Calculated properties

Compound & Symmetry & Case & Method & Remark & Result \\
\hline
ordered Ge0.25Si0.75 & Cmcm & +3% uniaxial strain parallel to [001] & GFN1-xTB (tight binding) & - & energy relative to the unstrained cell 6.847 meV/atom; uniaxial stress, positive in tension 3.174 GPa \\
ordered In0.5Ga0.5S0.5Te0.5 & Pmn2_1 & ε = +3% along [100], all other strain components zero & PET-OMAD-S (machine-learned potential) & - & energy relative to the unstrained cell 4.308 meV/atom; uniaxial stress, positive in tension 1.761 GPa \\
ZrNbCN & P4mm & +1.5% uniaxial strain parallel to [001] & r2SCAN meta-GGA & doubtful & energy relative to the unstrained cell 4.433 meV/atom \\
SrHfBi2Sb4 & P4/mmm & +1% biaxial strain in the (001) plane & r2SCAN meta-GGA & doubtful: it includes the strain energy of another functional's geometry & energy relative to the unstrained cell -1.838 meV/atom \\
Ge4Si3 & R3m & under biaxial strain of -1.2% in the (0001) plane & GFN1-xTB (tight binding) & - & energy relative to the unstrained cell 3.384 meV/atom; mean in-plane stress, positive in tension -1.978 GPa \\
PbRuO4 & P-42_1m & under biaxial strain of -1% in the (100) plane & MACE-MPA-0 (machine-learned potential) & - & energy relative to the unstrained cell 1.315 meV/atom; mean in-plane stress, positive in tension -1.622 GPa \\
ZrNi4As2 & P4_2/mnm & under biaxial strain of -1% in the (001) plane & PET-MAD-S 1.6 (machine-learned potential) & - & energy relative to the unstrained cell 1.712 meV/atom; mean in-plane stress, positive in tension -2.112 GPa \\
pyrochlore yttrium pyrogermanate & - & +1.2% uniaxial strain parallel to [111] & r2SCAN meta-GGA & - & energy relative to the unstrained cell 1.317 meV/atom; uniaxial stress, positive in tension 3.495 GPa \\